r²SCAN run on monoclinic HfO2 in P21/c, Br on O's site, on the O site with 3 Hf neighbours at a mean 2.08 Å, net spin 1 μB at charge 0 and 0 μB at charge -1 (remark: one charge would lose its carrier to a band; the host also self-traps holes; such values missed their lab check) finished: full width at half maximum of the emission band at 0 K for hole capture at charge -1 = 0.43 eV